{"formula": "InGaPSb", "sg": "R3m", "case": "biaxially strained by +1.5% in the (0001) plane, cell otherwise fixed", "xc": "PBEsol", "lowest zone-centre optic mode frequency (negative when imaginary) [1/cm]": 47.87}
{"formula": "Al2PAs", "sg": "Cm", "xc": "PET-MAD-S 1.6 (machine-learned potential)", "isotropic shear modulus μ (Hill approximation) [GPa]": 43.68, "VRH Young's modulus [GPa]": 109.2}
{"formula": "CuPt-ordered GaP0.5As0.5", "case": "biaxially strained by +2% in the (0001) plane, cell otherwise fixed", "xc": "PBEsol", "remark": "without LO-TO splitting", "highest Γ-point phonon frequency [1/cm]": 340}
{"formula": "Sr2ZrTiO6", "sg": "P4/mmm", "xc": "PBEsol", "computed bandgap energy [eV]": 1.81}